Simulation summary

r2SCAN+rVV10 gives the reaction In-O + H2S → In-SH + H-O of one molecule with one In-O bond in a-InGaZnO₄ (product, typical 2.13 Å bond, attacked In [6 O], leaving O [1 Ga, 2 In, 98° and 136° to the bond]) (remark: a learned potential made the glass; other bonds change too; the molecule falls apart with no barrier) a separation between the In under attack and the departing O of 3.54 Å, a distance of the molecule's sulfur atom from the attacked indium atom of 2.43 Å, a separation of the migrating hydrogen from the molecule-derived sulfur of 2.48 Å and a distance between the leaving-group oxygen and the transferring hydrogen of 0.98 Å.